Simulation summary

C₇H₁₅ClN₂O₄ [P1] | r2SCAN+rVV10 shifted to the HSE06 gap | lowest photon energy with direct absorption coefficient α_dir ≥ 1 μm⁻¹ 7.20 eV | calculated onset energy in excess of the band gap E_g 0.85 eV | lowest photon energy with direct absorption coefficient α_dir ≥ 10 μm⁻¹ 8.83 eV | α_dir(589 nm) 0.00 per μm | ideal solar conversion efficiency of a 0.5 micron thick PV cell without phonon-assisted absorption 0.0 %
SrBa₂Ge₂ [C2/c] | DFT-r2SCAN | solar absorptance of an opaque sample 59 % | VLT (10 nm film) 31 % | width of the photon-energy range with hyperbolic dispersion 0.00 eV | average interband ε₂ between 800 and 2500 nm 10
Sc₃CS₂ [Immm] | DFT-r2SCAN | avg. Bader vol. (Sc) 10.1 Å³ | avg. Bader vol. (C) 19.2 Å³ | avg. Bader vol. (S) 23.5 Å³
Cu₃PO₄F₃ [R3] | r2SCAN shifted to the HSE06 gap | refractive index at 589 nm (E ⊥ c) 1.67 | index of refraction for c-polarized light (589 nm) 1.73
Bi₂Pd₅Ca [Immm] | DFT-r2SCAN | calcium 3d density of states at the Fermi energy per eV per calcium atom 0.13 | palladium 4d density of states at the Fermi energy per eV per palladium atom 0.35 | bismuth 6s density of states at the Fermi energy per eV per bismuth atom 0.068 | bismuth 6p density of states at the Fermi energy per eV per bismuth atom 0.60
Pd3Pt2Zn3 [Immm] | DFT-r2SCAN | average QTAIM charge of Pd -0.31 e | average QTAIM charge of Pt -0.38 e | average QTAIM charge of Zn 0.56 e
V5CoRu6 [Cmmm], 99Ru Mössbauer spectrum | DFT-r2SCAN | mean IS (vs. metallic Ru) 0.04 mm/s
AlYTe₂ [Pm] | DFT-HSE06 | calculated bandgap 0.3 eV